Computed values

Q: What does r2SCAN+rVV10 give for an unsupported (010) thin film of polar orthorhombic HfO₂ (space group Pmn21) with a thickness of 2 metal-atom layers (3.4 x 5.1 x 3.8 Å reference cell for hkl, uncovered surfaces) (remark: the same calculation in HSE06 missed its lab check; the k-mesh can miss a band edge)?
A: The average bulk-referenced IP of the two surfaces is 7.81 eV.